Calculated properties

Compound & Symmetry & Functional & Cell parameter a [Å] & Unit cell dimension c [Å] \\
\hline
In$_2$CdSe$_4$ & I$\bar{4}$2m, #121 & r²SCAN & 5.832 & 24.07 \\